Computed values

Cu24Al5 (I-43m), (111) surface; r2SCAN; surface energy γ: 1.66 J/m2
Zr4GaC3 (P63/mmc); r2SCAN; volume: 15.1 Å3/atom
LaBiO$_{3}$ (R3c, rhombohedral); r2SCAN; calculated density: 7.68 g/cm3; energy above the convex hull of competing phases: 83 meV atom⁻¹; cohesive energy E$_{c}$: 5.40 eV atom⁻¹
PdRu2Nb4Te12 (C2/m), (20-1) surface; r²SCAN+rVV10; surface energy γ: 0.21 J/m2
In$_{3}$Al$_{8}$AsP$_{12}$ (P1, triclinic); r2SCAN; E$_{f}$: -0.52 eV atom⁻¹
Hg3BeTe4 (P-43m); HSE06; calculated minimum direct band gap: 0.92 eV
Y$_{2}$InSe (Cmcm, orthorhombic); r²SCAN+rVV10; magnetic moment per atom: 0.00 μ_B/atom
Bi2ZrO5 (Pnma); HSE06; volume: 13.3 Å3/atom
Ca$_{2}$LaAgF$_{8}$ (I4/mmm, tetragonal); PBE0; magnetic moment per atom: 0.00 μ_B/atom
Cs$_{4}$InI$_{5}$ (I4, tetragonal); r²SCAN+rVV10; B$_{0}$: 11 GPa
BaRu6O12 (P4/n), (100) surface; RPBE; hydrogen adsorption energy calculated with the RPBE functional: -0.90 eV; CH$_{3}$ adsorption energy (RPBE): 0.25 eV; RPBE ΔΔE_ads (H − CH$_{3}$): -1.15 eV
Zr5Ge3 (P63/mcm), (0001) surface; r2SCAN; r²SCAN adsorption energy E$_{ads}$ of molecularly adsorbed H$_{2}$O: -0.93 eV
Sb2AsS2 (C2/m), (20-1) surface; the study of adsorption in HSE06+D4 (starting from r²SCAN+rVV10's structures); CO adsorption energy (HSE06+D4): -0.21 eV
Zr$_{15}$VO$_{32}$ (P1, triclinic); r²SCAN+U; E$_{f}$: -3.74 eV atom⁻¹
BaPt$_{2}$SnSb (100) (P2$_{1}$/m, monoclinic); the study of adsorption in HSE06+D4 (starting from r²SCAN's structures); CO adsorption energy (HSE06+D4): -1.32 eV
CrF$_{3}$ (R-3c, rhombohedral); r²SCAN+U; magnetic moment per atom: 0.00 μ_B/atom
Nd$_{3}$HoO$_{6}$ (R-3, rhombohedral); r2SCAN; volume: 16.6 Å3/atom
β-Ga2O3 (C2/m); evGW0; calculated VBM–CBM gap: 5.12 eV; vs experiment: band gap 5.0 eV (β)
Co$_{8}$Ga (I4/mmm, tetragonal), point defect $\mathrm{Cl_{i}}$; r2SCAN; relaxation volume Ω$_{rel}$ of an interstitial chlorine atom: 21.2 Å3; change in the cell's net magnetic moment due to a single chlorine interstitial: -0.59 μB
Dy$_{2}$AlS (Cmcm, orthorhombic); r²SCANh; E$_{f}$: -1.40 eV atom⁻¹
NbPd$_{2}$Pt (Pmmn, orthorhombic); r2SCAN; volume: 15.4 Å3/atom
Cd5TeS4 (I-4); DD-r²SCANH with spin-orbit coupling; calculated VBM–CBM gap: 2.18 eV; vs experiment: CdS0.8Te0.2 (alloy, wurtzite, P63mc): optical gap 2.0 eV (film, direct allowed transition, optical transmission)
Sc$_{3}$RhAl$_{3}$Ge$_{2}$ (P-62m, hexagonal); r²SCAN+rVV10; E$_{f}$: -0.94 eV atom⁻¹
Bi$_{3}$SbSe$_{6}$ (R-3m, rhombohedral); r²SCAN+rVV10; B$_{0}$: 34 GPa